First-principles data

Formula	Space group	System	Method	Remark	Result
orthorhombic AgCNS	-	Fe replacing Ag, substitution level 1/8	rVV10+U+SOC	-	total spin magnetic moment of the cell 2.999 μB; largest atomic spin magnetic moment 2.762 μB; largest magnitude of the atomic orbital moment μL 0.083 μB
LaVOSe2 (010) surface	C2/m, No. 12	film 7.8 angstroms in thickness	HSE	-	computed band-gap energy 1.18 eV
IrPt2Al3	I4/mmm	neutral Al vacancy (next to 4 Al, 4 Ir and 4 Pt), 24-atom cell, from the pure elements	rev-vdW-DF2	doubtful: it includes the strain energy of another functional's geometry	formation enthalpy 1.80 eV
L12 DyAl3	-	-	mBEEF	-	electronic DOS in a window of about ±0.2 eV centered on the Fermi energy 1.674 states/eV per atom; average Fermi velocity 1.747 10⁵ m/s; DOS spin polarization near EF -82.80 %; largest atomic spin magnetic moment 4.371 μB
hafnium zirconium titanium sulfide Hf2ZrTi2S10	P-3m1, No. 164	neutral missing S atom (site 3 of 5), vs. pure elements, 45 atoms/cell	r2SCAN+rVV10+SOC	doubtful: it includes the strain energy of another functional's geometry	formation enthalpy 4.44 eV
intermetallic Y2AgZn4Al3	P-4m2, No. 115	neutral missing Al atom (4-fold site), vs. pure elements, 30 atoms/cell	r²SCAN	doubtful	formation enthalpy 1.51 eV
francium potassium chloride FrKCl2	R-3m, No. 166	(11-20) surface plane, film 11.7 angstroms in thickness	r²SCAN	-	valence band maximum below the vacuum level 5.77 eV
Mo2CrRuN4	P-3m1	-	optB86b-vdW	-	electronic DOS in a window of about ±0.4 eV centered on the Fermi energy 0.692 states/eV per atom
titanium silver telluride Ti3AgTe6	R-3, No. 148	(11-20) surface plane, film 9.8 angstroms in thickness	HSEsol	-	WF 5.04 eV
Ga5PAs3Sb	Imm2	(010) surface, 6.1 Å film	GGA-PBEsol	-	γ_surf 0.71 J/m^2
lanthanum tin selenide LaSnSe	P4/nmm, No. 129	neutral missing La atom, 24-site supercell	HSEsol	-	electronic DOS in a window of about ±0.4 eV centered on the Fermi energy 0.401 states/eV per atom
intermetallic MgTaRuIr (110) surface	F-43m, No. 216	film 11.0 angstroms in thickness	GGA-PBEsol	-	WF 4.49 eV